compound; symmetry; case; method; result
AuCuIn; -; (001) slab, film thickness ~14 Å, plane indexed on the ordered lattice; HISS; electron work function 4.35 eV
(010)-oriented H3Na2Rb surface; Immm, no. 71; slab thickness = 9.5 Å; GGA-PBEsol; surface formation energy 0.22 J m⁻²
(001)-oriented Cu2S3Zr surface; C2/m, no. 12; slab thickness = 19.2 Å; r2SCAN+rVV10; theoretical E_g 0.54 eV
InIr7; Fm-3m, no. 225; -; HSE; D(E) averaged from about 0.4 eV below to about 0.4 eV above E_F 0.538 states/eV per atom